DFT results

revM06 gives rhombohedral LaSrPSe [R3m] ((0001) plane strained biaxially by -0.8%) a theoretical E_g^dir of 3.219 eV.